Computed values

Formula & Symmetry & Method & Remark & E$_{mix}$ (ref. Ba$_{2}$TiSnO$_{6}$ and Sr$_{2}$TiSnO$_{6}$, both P4mm) [meV/atom] \\
\hline
BaSrTiSnO$_{6}$ & Pmm2 & DFT (LDA) & doubtful: the cell and its end members may not have kept one structure & 2.740 \\